## surface reaction HCOOH_ads → CHOH_ads + O_ads on Rh(111) with 9.9 × 10¹⁴ cm⁻² of preadsorbed F, 1.01 nm² of surface per periodic cell
harmonic transition-state theory on optB88-vdW//rev-vdW-DF2 results
remark: the same calculation in rev-vdW-DF2 missed its lab check on clean surfaces' barriers; the barrier may be too high, as the path starts above the reactants' lowest state; only an estimate, as no saddle converged
log10(k1/s⁻¹), forward step, T = 200 °C: -15.6
log10(k1/s⁻¹), forward step, T = 300 °C: -10.7
log10(k1/s⁻¹), forward step, T = 400 °C: -7.2
log10(k_rev/s⁻¹) at 300 °C, per site at unit coverages: -1.9
log₁₀ of the reaction probability per gas-surface collision at 300 °C, without blocking by the layer: -15.1

## Ir(CO)_ads → Ir_ads + CO_ads on iridium (100)
harmonic transition-state theory on optB88-vdW//rev-vdW-DF2 results
remark: the same calculation in rev-vdW-DF2 missed its lab check on barriers
log10(k1/s⁻¹), forward step, T = 200 °C: 7.5
log10(k1/s⁻¹), forward step, T = 300 °C: 8.3
log10(k1/s⁻¹), forward step, T = 400 °C: 9.0
log10(k_rev/s⁻¹) at 300 °C, per site at unit coverages: 7.7

## surface reaction Ru(cyclo[CCHCHCHCH])_ads → Ru_ads + cyclo[CCHCHCHCH]_ads on Ru(0001)
harmonic transition-state theory on r2SCAN+rVV10//rev-vdW-DF2 results
remark: the same calculation in rev-vdW-DF2 missed its lab check on barriers; an adsorbate's ring lies on the surface, and has nearly left its metal
log10(k1/s⁻¹), forward step, T = 200 °C: 3.9
log10(k1/s⁻¹), forward step, T = 300 °C: 5.5
log10(k1/s⁻¹), forward step, T = 400 °C: 6.7